{"compound": "TaZn2", "space_group": "P63/mmc", "system": "(0001) surface, ending in 3 Zn over Ta and, on the other side, ending in Ta over Zn", "method": "r2SCAN meta-GGA", "mean surface energy [J/m²]": 2.25, "mean tensile surface stress averaged over directions [N/m]": 3.0}
{"compound": "Ir3Si2", "space_group": "No. 164", "system": "(10-10)-oriented surface, top layer IrSi, then IrSi and, on the other side, top layer Ir, then IrSi", "method": "r2SCAN meta-GGA", "mean surface energy [J/m²]": 2.48, "mean tensile surface stress averaged over directions [N/m]": 2.7}
{"compound": "hexagonal-diamond Ge", "system": "(10-11)-oriented surface, top layer Ge, then Ge", "expt.": "Ge (Fd-3m): surface energy 1.06 J/m² ({111} implied)", "method": "r2SCAN meta-GGA", "mean surface energy [J/m²]": 1.22, "mean tensile surface stress averaged over directions [N/m]": 0.8}
{"compound": "MAX-phase GaTa2C", "system": "(10-11)-oriented surface, top layer C, then Ga and, on the other side, top layer Ga, then Ta", "method": "r2SCAN meta-GGA", "mean surface energy [J/m²]": 2.37, "mean tensile surface stress averaged over directions [N/m]": 1.6}
{"compound": "VTiN2", "space_group": "No. 123", "system": "(001)-oriented surface, top layer VN, then TiN and, on the other side, top layer TiN, then VN", "method": "r2SCAN meta-GGA", "mean surface energy [J/m²]": 1.48, "mean tensile surface stress averaged over directions [N/m]": 4.4}
{"compound": "Ta2AuAl", "space_group": "I4/mmm", "system": "(001) surface, ending in AuAl over 2 Ta and, on the other side, ending in 2 Ta over AuAl", "method": "r2SCAN meta-GGA", "mean surface energy [J/m²]": 2.46, "mean tensile surface stress averaged over directions [N/m]": 2.3}
{"compound": "MnTa5", "space_group": "No. 123", "system": "(100)-oriented surface, top layer 3 Ta, then Ta2Mn and, on the other side, top layer Ta2Mn, then 3 Ta", "method": "r2SCAN meta-GGA", "mean surface energy [J/m²]": 2.99, "mean tensile surface stress averaged over directions [N/m]": 2.5}
{"compound": "AlPd5Si", "space_group": "No. 123", "system": "(001)-oriented surface, top layer 2 Pd, then Si and, on the other side, top layer PdAl, then 2 Pd", "method": "r2SCAN meta-GGA", "mean surface energy [J/m²]": 1.53, "mean tensile surface stress averaged over directions [N/m]": 2.3}
{"compound": "Ti3SnO8", "space_group": "P2", "system": "(001) surface, ending in O over O and 2 Ti and, on the other side, ending in 2 O over TiSn", "method": "r2SCAN meta-GGA", "mean surface energy [J/m²]": 1.39, "filled surface states above valence top [eV]": 0.26, "mean tensile surface stress averaged over directions [N/m]": 0.8}
{"compound": "Ni9Y2La", "space_group": "No. 166", "system": "(10-11)-oriented surface, top layer La, then Ni and, on the other side, top layer Ni, then Y", "method": "r2SCAN meta-GGA", "mean surface energy [J/m²]": 1.70, "mean tensile surface stress averaged over directions [N/m]": 2.7}
{"compound": "MgHgSe2", "space_group": "P3m1", "system": "(10-10) surface, ending in MgSe over HgSe and, on the other side, ending in HgSe over MgSe", "method": "r2SCAN+rVV10", "mean surface energy [J/m²]": 0.41, "mean tensile surface stress averaged over directions [N/m]": 0.2}
{"compound": "half-Heusler RhHfSb", "system": "(100)-oriented surface, top layer Rh, then HfSb and, on the other side, top layer HfSb, then Rh", "method": "r2SCAN meta-GGA", "mean surface energy [J/m²]": 1.98, "mean tensile surface stress averaged over directions [N/m]": 1.9}
{"compound": "PuPd2Si2", "space_group": "I4/mmm", "system": "(001) surface, ending in Pu over Si and, on the other side, ending in Si over 2 Pd", "method": "r2SCAN meta-GGA", "mean surface energy [J/m²]": 1.73, "mean tensile surface stress averaged over directions [N/m]": 0.1}
{"compound": "Zn3CdSe4", "space_group": "No. 215", "system": "(110)-oriented surface, top layer CdZnSe2, then Se and, on the other side, top layer Se, then 2 Zn", "method": "r2SCAN meta-GGA", "mean surface energy [J/m²]": 0.39, "mean tensile surface stress averaged over directions [N/m]": 0.3}
{"compound": "Ir3Mg13", "space_group": "No. 167", "system": "(11-20)-oriented surface, top layer 2 Mg, then Ir, 2 Mg and Mg and, on the other side, top layer 4 Mg, then 2 Mg", "method": "r2SCAN meta-GGA", "mean surface energy [J/m²]": 1.06, "mean tensile surface stress averaged over directions [N/m]": 1.3}
{"compound": "CrV3P6O24", "space_group": "No. 146", "system": "(10-14)-oriented surface, top layer a half layer of O, then O, O, O, a half layer of P, O, a half layer of O and 2 P and, on the other side, top layer a half layer of O, then O, O, O, a half layer of P, O, a half layer of O and P2O", "method": "r2SCAN+U", "mean surface energy [J/m²]": 1.04, "mean tensile surface stress averaged over directions [N/m]": 0.9}
{"compound": "Tl4SrMn3F12", "space_group": "Im-3m", "system": "(110) surface, ending in 2 F over Tl2Mn2F2 and, on the other side, ending in 2 F over Tl2SrMnF2", "method": "r2SCAN+U", "mean surface energy [J/m²]": 0.52, "mean tensile surface stress averaged over directions [N/m]": 0.3}
{"compound": "Sn3BaO4", "space_group": "No. 190", "system": "(21-30)-oriented surface, top layer Sn, then Sn, 2 O (out of Sn2O2), BaO (out of BaSnO), BaO, Sn, Sn, SnO2 (out of Sn2O2) and 2 O and, on the other side, top layer Sn (out of Sn2O2), then Sn, 2 O, Sn (out of BaSnO), 2 O, 2 Sn (out of Sn2O2), Sn and BaO", "method": "r2SCAN meta-GGA", "mean surface energy [J/m²]": 0.45, "empty surface states below conduction bottom [eV]": 0.22, "mean tensile surface stress averaged over directions [N/m]": 0.2}
{"compound": "Ag2Mg5Ba", "space_group": "No. 71", "system": "(011)-oriented surface, top layer Ba, then Mg and, on the other side, top layer Mg, then Ag", "method": "r2SCAN meta-GGA", "mean surface energy [J/m²]": 0.78, "mean tensile surface stress averaged over directions [N/m]": 0.3}
{"compound": "PtBi3O7", "space_group": "No. 20", "system": "(001)-oriented surface, top layer Bi2O3, then 2 O and, on the other side, top layer 2 O, then BiPt", "method": "r2SCAN meta-GGA", "mean surface energy [J/m²]": 0.65, "mean tensile surface stress averaged over directions [N/m]": 1.0}
{"compound": "VMnNiPt", "space_group": "Pmmm", "system": "(001) surface, ending in VMn over NiPt and, on the other side, ending in NiPt over VMn", "method": "r2SCAN meta-GGA", "mean surface energy [J/m²]": 2.49, "mean tensile surface stress averaged over directions [N/m]": 1.1}
{"compound": "half-Heusler PdYSb", "space_group": "No. 216", "system": "(111)-oriented surface, top layer Sb, then Pd and, on the other side, top layer Y, then Pd", "method": "r2SCAN meta-GGA", "mean surface energy [J/m²]": 1.59, "mean tensile surface stress averaged over directions [N/m]": 0.6}
{"compound": "Ga2In2IrCa", "space_group": "No. 51", "system": "(100)-oriented surface, top layer a half layer of In, then Ga and, on the other side, top layer a half layer of In, then CaIrGa", "method": "r2SCAN meta-GGA", "mean surface energy [J/m²]": 1.23, "mean tensile surface stress averaged over directions [N/m]": 0.4}
{"compound": "Sn3CuZr5", "space_group": "No. 193", "system": "(0001)-oriented surface, top layer Zr (out of Zr2Cu), then Zr3Sn3 and, on the other side, top layer ZrCu (out of Zr2Cu), then Zr3Sn3", "method": "r2SCAN meta-GGA", "mean surface energy [J/m²]": 1.60, "mean tensile surface stress averaged over directions [N/m]": 1.3}
{"compound": "L21 AlZrPd2", "system": "(100)-oriented surface, top layer 2 Pd, then ZrAl and, on the other side, top layer ZrAl, then 2 Pd", "method": "r2SCAN meta-GGA", "mean surface energy [J/m²]": 1.88, "mean tensile surface stress averaged over directions [N/m]": 2.7}
{"compound": "Zr4Sc5N10", "space_group": "No. 12", "system": "(001)-oriented surface, top layer ScN, then ScN and ScN and, on the other side, top layer ScN, then ScN and N", "method": "r2SCAN meta-GGA", "mean surface energy [J/m²]": 2.00, "mean tensile surface stress averaged over directions [N/m]": 0.7}
{"compound": "Al3CuY8", "space_group": "No. 186", "system": "(10-10)-oriented surface, top layer 2 Y, then Y and, on the other side, top layer Y, then Y2Al2", "method": "r2SCAN meta-GGA", "mean surface energy [J/m²]": 1.27, "mean tensile surface stress averaged over directions [N/m]": 0.8}
{"compound": "BaPdSi3", "space_group": "I4mm", "system": "(001) surface, ending in half a plane of Ba over Si and, on the other side, ending in half a plane of Ba over Pd", "method": "r2SCAN meta-GGA", "mean surface energy [J/m²]": 0.92, "mean tensile surface stress averaged over directions [N/m]": 0.5}
{"compound": "AlAu2Zr3", "space_group": "No. 227", "system": "(111)-oriented surface, top layer a half layer of Al, then Au", "method": "r2SCAN meta-GGA", "mean surface energy [J/m²]": 1.80, "mean tensile surface stress averaged over directions [N/m]": 1.4}
{"compound": "Ti7Cu4S16", "space_group": "No. 160", "system": "(10-11)-oriented surface, top layer S (out of 3 S), then Cu and, on the other side, top layer 2 S (out of 3 S), then S", "method": "r2SCAN meta-GGA", "mean surface energy [J/m²]": 0.59, "mean tensile surface stress averaged over directions [N/m]": 0.8}
{"compound": "ZnCuSr2O2Se2", "space_group": "No. 156", "system": "(0001)-oriented surface, top layer Cu, then Se and, on the other side, top layer O, then Sr and Se", "method": "r2SCAN meta-GGA", "mean surface energy [J/m²]": 0.83, "mean tensile surface stress averaged over directions [N/m]": -0.1}
{"compound": "La6SiP2Se3", "space_group": "C2/m", "system": "(001) surface, ending in half a plane of P over La, Se, La and P and, on the other side, ending in half a plane of P over La, Se, La and Si", "method": "r2SCAN+rVV10", "mean surface energy [J/m²]": 1.36, "mean tensile surface stress averaged over directions [N/m]": 0.2}